First-principles data

Calculations on the reaction RuO4 → RuO3* + O* at a full inhibitor layer of butyltrihydroxysilane (bound by Si(nBu)(OH)3 → SiC4H11O3* + ½ H2; 5.4 per nm²) on Cu (111), bare (1.48 nm² cell) with rev-vdW-DF2//r2SCAN+rVV10 (remark: not checked against measurements; a higher saddle may lie on the way; from a constrained structure, not a true saddle; the inhibitors move aside, over an unknown barrier; the reference layer relaxed to a lower form) yield a TS energy relative to separated reactants of 2.65 eV, a ΔE‡ (from the adsorbed state) of 3.02 eV and a ΔE_TS, inhibited minus uninhibited surface, each at its best site of 4.44 eV.
With optB88-vdW//r2SCAN+rVV10, we obtain for the reaction MoCl5 → MoCl4* + Cl* at a full inhibitor layer of acetic acid (bound by AcOH + OH* → C2H3O2* + H2O; 4.1 per nm²), less one molecule per cell, on amorphous MoO3 with 4.1 OH/nm² (model of the native oxide on Mo) (1.46 nm² cell) (remark: not checked against measurements; a structure isn't fully relaxed; from a constrained structure, not a true saddle; may be too low, as electrons probably enter the slab's coarsely sampled conduction band; one patch of a glass that a learned potential made; the reference layer relaxed to a lower form) a TS energy relative to separated reactants of -0.78 eV and a ΔE_TS, inhibited minus uninhibited surface, each at its best site of 0.10 eV.
Calculations on the reaction [C6H6N]* + Ru(tmm)(CO)3 → [C6H6N]Ru(tmm)(CO)2* + CO (Ru(tmm)(CO)3 = tricarbonyl(trimethylenemethane)ruthenium) at a full inhibitor layer of aniline (bound by aniline → C6H6N* + H*; 2.7 per nm²), less one molecule per cell, on bare amorphous Al2O3 surface (1.11 nm² cell, gas at 10 Pa) with transition-state theory on ωB97M-V//r2SCAN+rVV10 (remark: not checked against measurements; from a constrained structure, not a true saddle; one patch of a glass that a learned potential made; with estimated vibrations) yield a decadic logarithm of the rate coefficient in s⁻¹ for reaction out of the adsorbed state at 250 °C of -10.8.
Calculations on the reaction [C4H9S]* + MoCl5 → Cl* + [C4H9S]MoCl4 at a full inhibitor layer of butanethiol (bound by BuSH → C4H9S* + ½ H2; 6.1 per nm²) on Co (0001), bare (1.47 nm² cell) with rev-vdW-DF2//r2SCAN+rVV10 (remark: not checked against measurements; a higher saddle may lie on the way; an inhibitor lifts off the surface, over an unknown barrier; from a constrained structure, not a true saddle; includes a rearrangement of the surface; the top may be a constrained point on the way into the layer) yield a TS energy relative to separated reactants of 1.89 eV.
With transition-state theory on rev-vdW-DF2//r2SCAN+rVV10, we obtain for Mo(CO)6 adsorbed on a full inhibitor layer of bis(dimethylamino)dimethylsilane (bound by SiMe2(NMe2)2 → SiC4H12N* + C2H6N*; 1.1 per nm²), less one molecule per cell, on bare TiN(100) surface (1.78 nm² cell) (remark: not checked against measurements; its electronic state is in doubt; with estimated vibrations) an Arrhenius E_a for molecular desorption at 250 °C of 1.26 eV, a log10 of the rate coefficient for molecular desorption in s⁻¹ at 150 °C of 3.9, a log10 of the rate coefficient for molecular desorption in s⁻¹ at 250 °C of 6.8 and a log10 of the rate coefficient for molecular desorption in s⁻¹ at 350 °C of 8.7.
Calculations on the reaction W(CO)6 → W(CO)5* + CO* at a full inhibitor layer of butanethiol (bound by BuSH → C4H9S* + ½ H2; 6.1 per nm²), less one molecule per cell, on W (110), bare (1.48 nm² cell) with r2SCAN+rVV10 (remark: not checked against measurements; a structure isn't fully relaxed; the reference layer relaxed to a lower form; the top may be a constrained point on the way into the layer; the true top may be higher) yield a TS energy relative to separated reactants of 1.92 eV and a ΔE_TS, inhibited minus uninhibited surface, each at its best site of 7.35 eV.
Calculations on the reaction C8H17S* + H* → OctSH at a full inhibitor layer of 1-octanethiol (bound by OctSH + OH* → C8H17S* + H2O; 4.2 per nm²) on amorphous HfO2 with 6.7 OH/nm² (1.19 nm² cell) with transition-state theory on r2SCAN+rVV10 (remark: this method missed its lab check on layers' densities and losses; one patch of a glass that a learned potential made) yield an activation energy of the forward reaction from the local Arrhenius slope at 250 °C of 0.50 eV, a forward Arrhenius parameter lg(A/s⁻¹) at 250 °C of 13.4, a log10 k_fwd (k_fwd in s⁻¹) at 250 °C of 8.6, a log10 of the reverse rate constant in s⁻¹ at 250 °C of 5.2, an activation energy from the local Arrhenius slope for gaseous product desorption at 250 °C of 1.38 eV and a log10 of the prefactor of desorption of the gaseous product in s⁻¹ at 250 °C of 20.0.
With ωB97M-V//r2SCAN+rVV10, we obtain for the reaction [C2H3O2]* + MoCp2H2 → H* + [C2H3O2]MoH(C5H5)2 (MoCp2H2 = bis(cyclopentadienyl)dihydridomolybdenum) at a full inhibitor layer of acetic acid (bound by AcOH + NH2* → C2H3O2* + NH3; 4.3 per nm²), less one molecule per cell, on amorphous Si3N4 with 4.3 NH2 and 4.3 NH per nm² (1.16 nm² cell) (remark: not checked against measurements; a higher saddle may lie on the way; an unconfirmed saddle; its edge-sharing tetrahedra may be unusually reactive; one patch of a glass that a learned potential made; the slab has a lower form) a TS energy relative to separated reactants of 2.15 eV and a ΔE‡ (from the adsorbed state) of 3.16 eV.
With rev-vdW-DF2//r2SCAN+rVV10, we obtain for the reaction Ge-H* + MoO2Cl2 → Ge-(MoO2Cl2·H)* on Si0.5Ge0.5(100) whose mixed Si-Ge dimers bear OH on Si and H on Ge, on alternating sides of the row (1.22 nm² cell) (remark: r2SCAN+rVV10 missed its lab check on barriers; one random arrangement of the alloy) a TS energy relative to separated reactants of -0.10 eV.
With optB88-vdW//r2SCAN+rVV10, we obtain for the reaction Hf(OtBu)4 → Hf(OtBu)3* + OtBu* (Hf(OtBu)4 = tetrakis(tert-butoxo)hafnium) on Ru(0001), with a quarter layer of O in hcp hollows (2×2) (1.76 nm² cell) (remark: not checked against measurements) an energy change from isolated reactants to adsorbed products, surface annealed of -2.69 eV.
Calculations on the reaction MoO2Br* + H2 → MoHO2* + HBr on AlN(0001), with NH2 on three in four of the top Al atoms and NH3 on the rest, carrying the product of N-H* + MoO2Br2 → N-MoO2Br* + HBr (1.00 nm² cell, gas at 10 Pa) with transition-state theory on r2SCAN+rVV10 (remark: not checked against measurements; an unconfirmed saddle; the adsorbed by-product has given its proton to another atom; the polar slab has an unscreened field; the precursor's own reaction is doubtful; with estimated vibrations) yield a log10(r_net / s⁻¹) per site at 150 °C, competing reactions neglected of -13.6, a log10(r_net / s⁻¹) per site at 250 °C, competing reactions neglected of -10.3, a log10(r_net / s⁻¹) per site at 350 °C, competing reactions neglected of -8.0 and a log10(r_net / s⁻¹) per site at 450 °C, competing reactions neglected of -6.3.
With r2SCAN+rVV10, we obtain for the reaction MoCl5 → MoCl4* + Cl* at a full inhibitor layer of butylphosphonic acid (bound by BuPO3H2 → PC4H10O3* + ½ H2; 5.2 per nm²) on uncovered cubic TaN(100) in a distorted form (1.54 nm² cell) (remark: not checked against measurements; a structure isn't fully relaxed; from a constrained structure, not a true saddle; its electronic state is in doubt; the adsorbed precursor is ionized, so this holds only at about one per cell; the ideal slab's distortion is peculiar to this cell) a ΔE‡ (from the adsorbed state) of 5.35 eV.
Calculations on the reaction [C6H5N]H* + Ru(EtCp)2 → [C6H5N]Ru(EtCp)* + EtCpH (Ru(EtCp)2 = bis(ethylcyclopentadienyl)ruthenium) at a full inhibitor layer of aniline (bound by aniline → C6H6N* + H*; 1.4 per nm²), less one molecule per cell, on dehydrated a-SiO2 (1.4 free OH nm⁻², strained and exposed Si) (1.45 nm² cell) with ωB97M-V//r2SCAN+rVV10 (remark: not checked against measurements; crowded by its periodic images; one patch of a glass that a learned potential made; the slab has a lower form) yield a ΔE‡ (from the adsorbed state) of 3.30 eV.
With transition-state theory on optB88-vdW//r2SCAN+rVV10, we obtain for the reaction MoO2Cl2 → MoOCl2* + O* at a full inhibitor layer of (dimethylamino)dimethyl(octyl)silane (bound by SiMe2(nOct)(NMe2) → SiC12H28N* + ½ H2; 2.6 per nm²) on Mo (110), bare (1.54 nm² cell, gas at 10 Pa) (remark: not checked against measurements; from a constrained structure, not a true saddle; other bonds change too; the adsorbed precursor is ionized, so this holds only at about one per cell; the top may be a constrained point on the way into the layer; with estimated vibrations) a log10(r_net / s⁻¹) per site at 250 °C, competing reactions neglected of 3.3, a log10(r_net / s⁻¹) per site at 400 °C, competing reactions neglected of 2.8 and a log10(r_net / s⁻¹) per site at 550 °C, competing reactions neglected of 2.2.
With transition-state theory on HSE06-D3(BJ)//r2SCAN+rVV10, we obtain for tetrakis(dimethylamido)zirconium adsorbed on a full inhibitor layer of acetylacetone (enol) (bound by Hacac + OH* → C5H7O2* + H2O; 3.0 per nm²) on hydroxylated monoclinic ZrO2(-111), with 4.5 bridging OH per nm² (1.33 nm² cell) (remark: not checked against measurements; with estimated vibrations) a log10 of the rate coefficient for molecular desorption in s⁻¹ at 150 °C of 11.9.
Calculations on the reaction Ru(tmm)(CO)3 → Ru(tmm)(CO)2* + CO (Ru(tmm)(CO)3 = tricarbonyl(trimethylenemethane)ruthenium) at a full inhibitor layer of butylphosphonic acid (bound by BuPO3H2 + OH* → PC4H10O3* + H2O; 3.8 per nm²), less one molecule per cell, on non-crystalline RuO2 skin on Ru(0001) carrying 3.8 OH groups per nm² (native oxide of ruthenium, modelled) (1.57 nm² cell) with optB88-vdW//r2SCAN+rVV10 (remark: not checked against measurements; from a constrained structure, not a true saddle; its electronic state is in doubt; one patch of a glass that a learned potential made; the reference layer relaxed to a lower form) yield a TS energy relative to separated reactants of 2.89 eV, a ΔE‡ (from the adsorbed state) of 3.66 eV and a ΔE_TS, inhibited minus uninhibited surface, each at its best site of 2.59 eV.